Compound	System	Method	Remark	O vacancy filling energy relative to ½F2 (q = 0 empty, q = +1 filled, EF at the CBM, negative if exothermic) [eV]	O vacancy filling energy relative to ½F2 (q = +2 empty, q = +1 filled, EF at the CBM, negative if exothermic) [eV]
single F-for-O substitution in amorphous-phase InGaZnO4	fourfold O site in the pristine host, with Zn at 1.91 Å and In at 2.16, 2.16 and 2.29 Å	HSE06 (relaxed in HSE06)	a learned potential made the glass; not checked against measurements; one site in one model	-4.35	-5.32